First-principles data

r²SCAN+rVV10 run on Cu(111) (clean surface), reaction C6H13S* + H2 → HexSH + H* at a full inhibitor layer of hexanethiol (bound by HexSH → C6H13S* + ½ H2; 6.1 per nm²), 1.48 nm² cell finished: Bader charge of the reacting S atom at the transition state = -0.34 e
r2SCAN run on CoSi2 in Fm-3m, interstitial Re (remark: not checked against measurements) finished: formation energy relative to that of Re's most stable site (extreme Co-rich limit, where a native defect costs no energy) = 0.08 eV, formation energy relative to that of Re's most stable site (extreme Si-rich limit, where a native defect costs no energy) = 0.00 eV, formation energy relative to that of Re's most stable site (chemical potentials midway between their two extremes) = 0.00 eV
LAK on r²SCAN geometries run on a-Ga-Zn-O (cation ratio Ga:Zn = 5:1), O atom (neighbours Ga at 1.85 Å (which has 5 O), Ga at 1.87 Å (2 O), Ga at 1.96 Å (6 O); 2.94 Å from the defect) at an O vacancy holding one H (charge 0; as H on metal; the missing O was bonded to 3 Ga; nearest metals Ga at 1.6 Å, Ga at 1.8 Å, Ga at 2.3 Å, Ga at 3.4 Å and Ga at 3.5 Å) (remark: not checked against measurements; a learned potential made the glass; this form is never the stable one in HSE06) finished: isotropic ¹⁷O hyperfine coupling = -54.3 MHz, principal ¹⁷O hyperfine value (smallest in size) = -44.8 MHz, principal ¹⁷O hyperfine value (middle in size) = -45.3 MHz, principal ¹⁷O hyperfine value (largest in size) = -72.7 MHz
HSE06 run on monoclinic HfO2, C interstitial defect (C(i)), net spin 1 μB at charge -3 and 0 μB at charge -4, in a metastable form at charge -3 (remark: one charge is never the lowest (negative U); the same atoms are lower as another defect; such values missed their lab check) finished: relaxation energy (charge -3, from the geometry of charge -4) = 1.22 eV, Huang Rhys factor (charge -3, from the geometry of charge -4) = 45, effective phonon energy (charge -3, along the -3/-4 configuration coordinate) = 22 meV, relaxation energy (charge -4, from the geometry of charge -3) = 1.36 eV, Huang Rhys factor (charge -4, from the geometry of charge -3) = 47, effective phonon energy (charge -4, along the -3/-4 configuration coordinate) = 24 meV
r²SCAN+rVV10 run on otherwise chlorine-terminated Si(001)-2×1 surface, reaction Al(CH3)3(g) → Al(CH3)2* + CH3* (dissociative adsorption) at the two atoms of one dimer (bare Si and bare Si), 2.36 nm² cell (remark: not checked against measurements) finished: reaction energy (from the separated reactants to the product) = -2.95 eV
optB88-vdW//rev-vdW-DF2 run on reaction Co(acac)3* + H* → Co(acac)2* + Hacac* on Co/Si-terminated CoSi(100), Hacac: acetylacetone (enol), acac: acetylacetonate (remark: the same calculation in rev-vdW-DF2 missed its lab check; the saddle is only one stage's, and another may be higher; DFT didn't follow the whole path) finished: activation barrier from the separately adsorbed reactants = 1.02 eV
harmonic transition-state theory on rev-vdW-DF2 run on the reaction Al(N(CH3)2)2(CH3)* → Al(N(CH3)2)(CH3)* + N(CH3)2* on Al-terminated Al3Ta(110) (remark: this method missed its lab check on barriers) finished: log10 of the forward rate constant in s⁻¹ (200 °C) = 4.1, log10 of the forward rate constant in s⁻¹ (300 °C) = 5.6, log10 of the forward rate constant in s⁻¹ (400 °C) = 6.8, log10 of the backward rate constant in s⁻¹ (300 °C, per site at unit coverages) = 6.6, log10 of the reaction probability per collision from the gas (300 °C) = 0.0
r2SCAN run on amorphous indium gallium zinc oxide with an atomic ratio of In:Ga:Zn = 1:1:2, O atom (bonded to 2 In and 2 Zn; 2.36 Å from the defect) at interstitial H (charge -1; as H on metal; nearest metals In at 1.8 Å, In at 1.9 Å, Zn at 2.2 Å, Zn at 2.9 Å and Zn at 3.2 Å) (remark: such values missed their lab check; a learned potential made the glass; usually not the lowest form at this charge; includes a lasting rearrangement of the glass) finished: quadrupole coupling C_Q of ¹⁷O = 2.48 MHz, field-gradient asymmetry η = 0.79